DFT results

Q: What does r2SCAN+rVV10 give for Ga4SbAs3 in P-43m?
A: The net magnetic moment μ is 0.0 Bohr magnetons per atom.

Q: What does r2SCAN give for NbO₆TeTl in #46?
A: The net magnetic moment μ is 0.0 Bohr magnetons per atom.

Q: What does r2SCAN give for BaRh3Ga2 in P6/mmm?
A: The net magnetic moment μ is 0.0 Bohr magnetons per atom.

Task: estimate the r2SCAN result for Pd₈Pu in #139 (remark: the magnetic order is undecided).
Answer: net magnetic moment μ 0.0 Bohr magnetons per atom